{"formula": "B2 TiZn", "sg": "Pm-3m", "xc": "PBEsol", "formation energy from the elements [eV atom⁻¹]": -0.21}
{"formula": "intermetallic Zr6Mn6CuZn16", "sg": "Fm-3m", "xc": "PBE", "formation energy from the elements [eV atom⁻¹]": -0.12}
{"formula": "tantalum arsenide (TaAs)", "sg": "P-6m2", "xc": "LDA", "formation energy from the elements [eV atom⁻¹]": -0.63}
{"formula": "In3NSb2", "sg": "P3m1", "xc": "PBEsol", "formation energy from the elements [eV atom⁻¹]": 0.26}